DFT results

r²SCAN+SOC gives the (010) face of Al8CuRh2 in C2/m (20.4 Å thin film) a surface energy of 1.1 J/m².
r²SCAN+rVV10 gives Mo substituting for Cu in delafossite CuGaO2 in R-3m (25% Mo) a net spin moment of the cell of 4.984 μB.
HSE06 hybrid DFT predicts that neutral C in an interstitial position in AlSnTi2 in P4/mmm (vs. pure elements, 32 atoms/cell) (remark: doubtful: it includes the strain energy of another functional's geometry) has a formation energy of -0.4 eV.
r²SCAN+SOC predicts that Cd incorporated on the Ag sublattice in AgCo2Sc5 in Fmmm (1/4 substitution) has a density of states within about 0.4 eV of the Fermi level of 0.951 states/eV per atom.
DFT (PBEsol) predicts that Al incorporated on the Sn sublattice (site 1 of 2) in Ge3N8SiSn2 in Pm (1/4 substitution) (remark: doubtful) has a substitution energy of -2.5 eV.
r²SCAN+rVV10 predicts that La3N3Ni2P2 in I4/mmm has a density of states within about 0.2 eV of the Fermi level of 0.316 states/eV per atom.
optB88-vdW predicts that TaCoAl2 in P4/mmm has a density of states within about 0.4 eV of the Fermi level of 0.453 states/eV per atom.
HSE12 gives the (100) surface of Al3PAs2 in I-4m2 (7.9 Å film) an ionization energy of 6.2 eV.
AM05 gives the (110) surface of ZrGeO4 in I41/amd (4.7 Å film) an electron affinity of 4.1 eV.
DFT (PBEsol) predicts that Zr incorporated on the Lu sublattice in Lu2MoO6 in I-42m (1/8 substitution) (remark: doubtful: the moment doesn't fit the electron count, so bands are partly filled on this k-mesh) has a net spin moment of the cell of 0.553 μB and a largest spin moment on one atom of 0.107 μB.
r2SCAN meta-GGA predicts that the (11-20) face of CeGa2 in P6/mmm (4.2 Å thin film) has a density of states within about 0.2 eV of the Fermi level of 1.073 states/eV per atom, a spin polarisation near the Fermi level of -0.65 % and a largest spin moment on one atom of 1.093 μB.
r2SCAN meta-GGA predicts that Co2Ge2Lu in I4/mmm has a density of states within about 0.4 eV of the Fermi level of 0.550 states/eV per atom.
optPBE-vdW gives La substituting for Sr in Sr2FeAuO6 in R-3 (1 in 6) (remark: not the ground state; doubtful: the moment doesn't fit the electron count, so bands are partly filled on this k-mesh) a net spin moment of the cell of 12.61 μB and a largest spin moment on one atom of 3.329 μB.
HSE03 predicts that AlBaPdSr in R3m has a calculated band gap of 0.0 eV.
r²SCAN-L predicts that S5Se3Sn3Ti in P1 (remark: doubtful: the average over energy may be far from the value at the Fermi level itself, and can even change the other way) has a density of states within about 0.4 eV of the Fermi level of 0.247 states/eV per atom.
r2SCAN meta-GGA predicts that NO11V4W2 in Cm has a lattice constant a of 6.567 Å, a lattice constant b of 6.528 Å and a lattice constant c of 8.864 Å.
r2SCAN meta-GGA gives AlTi5Zn2 in I4/mmm a density of states within about 0.4 eV of the Fermi level of 0.964 states/eV per atom.
PET-OMat-S (machine-learned potential) gives Hg3STe4Zn2 in Cm a volume of 32 Å³ per atom.
r2SCAN meta-GGA predicts that Nb substituting for V in VWMoMn in F-43m (1 in 8) has a lattice constant a of 6.062 Å, a mean distance from the doped site to its 8 nearest neighbours of 2.658 Å and a change in volume per atom of 1.116 %.
HSE06 hybrid DFT predicts that Hf incorporated on the Mo sublattice (15-fold site) in Mo5Si3 in C2/c (1/20 substitution) has a density of states within about 0.4 eV of the Fermi level of 0.426 states/eV per atom.
r2SCAN meta-GGA gives Ni incorporated on the Rh sublattice (site 1 of 2) in PdRh4V5 in P4/mmm (25% Ni doping) a lattice constant a of 2.674 Å, a lattice constant c of 18.45 Å, a mean distance from the doped site to its 12 nearest neighbours of 2.603 Å and a change in volume per atom of -2.314 %.
HSE06 hybrid DFT predicts that the (10-10) surface of Cs2SrMnBr6 in P-3m1 (13.3 Å film) has a magnetic moment of 0.5 μB per atom.
HSE03 predicts that the (11-20) face of Gadox (Gd2O2S) (7.6 Å thin film) has an ionization energy of 4.9 eV.
HSE12s gives the (101) face of ScTe2Y2 in P4/mbm (12.4 Å thin film) (remark: doubtful: it includes the strain energy of another functional's geometry) a surface energy of 0.8 J/m².
DFT (PBEsol) gives Li incorporated on the Ge sublattice in inverse Heusler CoFe2Ge (1/8 substitution) (remark: doubtful: the average over energy may be far from the value at the Fermi level itself, and can even change the other way) a density of states within about 0.4 eV of the Fermi level of 0.673 states/eV per atom and a spin polarisation near the Fermi level of -2.04 %.
vdW-DF3-opt1 predicts that TcPdO4 in P21/c has a density of states within about 0.4 eV of the Fermi level of 0.533 states/eV per atom.
r²SCAN+rVV10 gives Co8Ge in I4/mmm a density of states within about 0.4 eV of the Fermi level of 0.781 states/eV per atom, a spin polarisation near the Fermi level of -64.12 % and a largest spin moment on one atom of 1.864 μB.
DFT (PBEsol) predicts that a neutral F vacancy (site 1 of 2) in RbH4VO2F4 in C2/c (24-atom cell, from the pure elements) has a formation energy of 5.3 eV.
HSE06 hybrid DFT predicts that the (100) face of PbS5Sr4 in I4/mmm (4.2 Å thin film) has an ionization energy of 5.1 eV.
vdW-DF-cx predicts that the (10-10) surface of TaIrCo in P63/mmc (3.7 Å film) has a density of states within about 0.2 eV of the Fermi level of 0.928 states/eV per atom.
HSE06 hybrid DFT gives the (110) surface of TiV2Mo in Fm-3m (6.5 Å film) a work function of 4.7 eV.
HSE06 hybrid DFT gives IrRhNi2Al4 in P4/mmm a calculated band gap of 0.0 eV.